rhombohedral BaCu2Si (R-3m, rhombohedral), Si_Cu^{0} center, 32-atom cell, from the pure elements / hybrid DFT (HSE06) (remark: doubtful: it includes the strain energy of another functional's geometry) / formation energy: 0.20 eV
hexagonal Ni3ZnSi2 (P6/mmm, hexagonal), Zn_Si^{0} center, 36-atom cell, from the pure elements / DFT (r2SCAN) / formation energy: 0.99 eV
tetragonal ordered CdSn0.5Ge0.5As2 (I-4, tetragonal), V_Cd^{0} center (site 1 of 2), 32-atom cell, from the pure elements / PET-OMat-S (machine-learned potential) / formation energy: 1.63 eV
monoclinic InGa5AlSb7 (Cm, monoclinic), V_Sb^{0} center (site 6 of 7), 28-atom cell, from the pure elements / DFT (r2SCAN) / formation energy: 3.19 eV
La2Rh3PtP4 (C222), neutral La vacancy, 30-atom cell, from the pure elements / PET-OMat-S (machine-learned potential) / formation energy: 4.55 eV
orthorhombic Rb2NiAs2 (Cmcm, orthorhombic), V_Rb^{0} center (16-fold site), 30-atom cell, from the pure elements / SevenNet-l3i5 (machine-learned potential) / formation energy: 0.65 eV
rhombohedral GaP (R-3m, rhombohedral), V_P^{0} center, 28-atom cell, P-rich / DFT (PBEsol) / formation energy: 2.55 eV
cubic Cu6BiO8 (Fm-3m, cubic), V_Cu^{0} center, 30-atom cell, from the pure elements / DFT (PBEsol) / formation energy: 1.18 eV
orthorhombic CsCdZn3As3 (Pmm2, orthorhombic), V_As^{0} center (next to 2 Cd and 2 Zn), 32-atom cell, from the pure elements / r²SCAN+rVV10 / formation energy: 1.65 eV
triclinic RbAuI4O12 (P1, triclinic), Au_i^{0} center, 36-atom cell, from the pure elements / MACE-MPA-0+D3(BJ) (machine-learned potential) / formation energy: 0.74 eV
orthorhombic TaMo2Si6 (C222, orthorhombic), V_Ta^{0} center, 36-atom cell, from the pure elements / DFT (r2SCAN) / formation energy: 3.28 eV
SnSTe (I41md), neutral Te-on-Sn antisite, 24-atom cell, from the pure elements / DFT (r2SCAN) / formation energy: 0.83 eV
Li2NiO6I (R3), neutral Li vacancy (6-fold site), 40-atom cell, from the pure elements / DFT (r2SCAN) / formation energy: 4.36 eV
rhombohedral Na2PbMnCl6 (R3, rhombohedral), V_Na^{0} center (site 1 of 2), 30-atom cell, from the pure elements / r²SCAN+rVV10 / formation energy: 3.95 eV
cubic Y2ZnAl (Fm-3m, cubic), Zn_Al^{0} center, 32-atom cell, from the pure elements / r²SCAN+SOC / formation energy: 0.17 eV
tetragonal MgIr3 (I4/mmm, tetragonal), V_Ir^{0} center (site 1 of 2), 32-atom cell, Ir-rich / DFT (r2SCAN) / formation energy: 2.21 eV
CdS (P1), neutral Cd vacancy (site 3 of 6), 36-atom cell, Cd-rich / TM (remark: doubtful: it includes the strain energy of another functional's geometry) / formation energy: 3.85 eV
orthorhombic ZrGeSiN4 (I212121, orthorhombic), Li_i^{0} center, 28-atom cell, from the pure elements / PET-OMat-S (machine-learned potential) / formation energy: 0.84 eV
trigonal CaH2O2 (P-3m1, trigonal), V_Ca^{0} center, 45-atom cell, from the pure elements / PET-OMat-S+D3(BJ) (machine-learned potential) / formation energy: 10.04 eV
tetragonal NaCd2GaO4 (I-42m, tetragonal), V_Na^{0} center, 40-atom cell, from the pure elements / DFT-LDA (remark: doubtful: it includes the strain energy of another functional's geometry) / formation energy: 4.62 eV
cubic Sc2Rh6B (Fm-3m, cubic), V_Rh^{0} center, 36-atom cell, from the pure elements / DFT (r2SCAN) / formation energy: 2.19 eV
orthorhombic CaCoGa4 (Pmma, orthorhombic), V_Co^{0} center, 24-atom cell, from the pure elements / hybrid DFT (HSE06) (remark: doubtful: it includes the strain energy of another functional's geometry) / formation energy: 0.70 eV
orthorhombic RuNiCu2Al4 (Amm2, orthorhombic), Ni_Ru^{0} center, 32-atom cell, from the pure elements / PET-OMat-S (machine-learned potential) / formation energy: 0.42 eV
Ta2NbIr (P42/mmc), neutral Nb-on-Ir antisite, 32-atom cell, from the pure elements / rev-vdW-DF2 (remark: doubtful: it includes the strain energy of another functional's geometry) / formation energy: 2.10 eV
trigonal La5LuO9 (P3m1, trigonal), V_O^{0} center (site 8 of 9), 45-atom cell, from the pure elements / DFT (r2SCAN) (remark: doubtful: it includes the strain energy of another functional's geometry) / formation energy: 7.02 eV
tetragonal KSb4F13 (I-4, tetragonal), V_F^{0} center (site 3 of 4), 36-atom cell, from the pure elements / r²SCAN+D3(BJ)-ATM (remark: doubtful: it includes the strain energy of another functional's geometry) / formation energy: 4.81 eV
Zr3In (I4/mmm), neutral In-on-Zr antisite (site 1 of 2), 36-atom cell, Zr-rich / DFT (PBEsol) / formation energy: 0.91 eV
monoclinic ordered In0.625Ga0.375As0.625Sb0.375 (Cm, monoclinic), As_Sb^{0} center (site 1 of 3), 48-atom cell, from the pure elements / PET-OMat-S (machine-learned potential) / formation energy: -0.48 eV
trigonal Sc2Rh3Ga (P-3m1, trigonal), V_Sc^{0} center (site 1 of 3), 36-atom cell, from the pure elements / MS0 (remark: doubtful: it includes the strain energy of another functional's geometry) / formation energy: 4.00 eV
cubic HfTiMoNi (F-43m, cubic), V_Hf^{0} center, 32-atom cell, from the pure elements / DFT (PBEsol) / formation energy: 3.88 eV
tetragonal Mn2ZnGa (P4/mmm, tetragonal), V_Ga^{0} center, 32-atom cell, from the pure elements / DFT (PBEsol) / formation energy: 2.79 eV
orthorhombic ordered Zr2.5Ti2.5Ge3 (Amm2, orthorhombic), V_Zr^{0} center (next to 5 Ge, 5 Ti and 5 Zr), 32-atom cell, from the pure elements / vdW-DF2 (remark: doubtful: it includes the strain energy of another functional's geometry) / formation energy: 2.10 eV